DFT results

Formula; Symmetry; System; Method; Result
Cs2PuBr4F2; C2/m; -; r²SCAN+rVV10; "electron DOS mass mde 13 m_e; 300 K effective density of conduction-band states NC 1.2e+21 per cm³; CB1–CB2 separation within the CBM spin channel 0.07 eV; energy separation to the opposite-spin conduction band minimum 1.30 eV; hole effective mass mp* 2.0 m_e; hole DOS effective mass 1.4 m_e"
Ni3Zn2Sb; P-3m1; -; r2SCAN; "L* (CIELAB colour) 75; color coordinate a* -4; CIELAB b* (+ yellow, − blue) 12; C* 12"
K2SnTe3; Cmce; -; r²SCAN with spin–orbit coupling; "spin splitting of the valence band 0.00 meV; linear-in-k valence-band spin-splitting parameter 0.00 eV Å; conduction-band spin splitting 0.00 meV; k-linear conduction-band spin-splitting coefficient 0.00 eV Å"
W3NiB3; Cmcm; -; r2SCAN; "absorption cross section per unit volume of a small sphere in water from 400 to 700 nm 12 μm²/μm³; absorption cross section per unit volume of a small sphere in water from 700 to 1350 nm 4.3 μm²/μm³"
GdNHBr; P63mc; -; r²SCAN+rVV10; "electron DOS mass mde 23 m_e; 300 K effective density of conduction-band states NC 2.7e+21 per cm³; CB1–CB2 separation within the CBM spin channel 0.00 eV; hole effective mass mp* 2.0 m_e; hole DOS effective mass 2.1 m_e; 300 K effective density of valence-band states NV 7.5e+19 per cm³"
Ru(Se2O5)(SeO4); Cc; 99Ru Mössbauer spectrum; r2SCAN; "Ru Mössbauer shift δ (w.r.t. Ru metal) -0.30 mm/s; Ru quadrupole coupling constant 1.12 mm/s; electric field gradient (EFG) Vzz at ruthenium nuclei 14.5 ×10²¹ V/m²; η of the EFG at Ru 0.36"
MnV3O9; C2/c; -; r²SCAN+U; total magnetic moment per atom 0.00 Bohr magnetons per atom
Li2AgAsO4; I-42m; -; r2SCAN; electron effective mass m* 0.41 m_e
LiCaI3; P21/m; -; HSE06; "calculated smallest valence-to-conduction band separation at the same k-point 4.76 eV; calculated band gap including spin-orbit coupling 4.47 eV; calculated minimum direct band gap with spin-orbit coupling 4.47 eV"
Sc3Hf2Cu3; Immm; -; r2SCAN; "interband imaginary permittivity ε″ at 3 eV 12; interband imaginary permittivity ε″ at 5 eV 7.8"
La6CuIn2; P-62m; -; r2SCAN; "La 5d PDOS per atom integrated over occupied states 2.2; centroid of the occupied La 5d PDOS (EF = 0) -1.16 eV; La 4f PDOS per atom integrated over occupied states 0.1; centroid of the occupied La 4f PDOS (EF = 0) -0.80 eV; Cu 3d PDOS per atom integrated over occupied states 9.6; centroid of the occupied Cu 3d PDOS (EF = 0) -3.36 eV"
ScTi2Pt2In3; Amm2; -; r2SCAN; "Sc 3d partial density of states at the Fermi level per eV per Sc atom 0.36; Ti 3d partial density of states at the Fermi level per eV per Ti atom 1.05; Pt 5d partial density of states at the Fermi level per eV per Pt atom 0.24; In 5s partial density of states at the Fermi level per eV per In atom 0.036; In 5p partial density of states at the Fermi level per eV per In atom 0.15"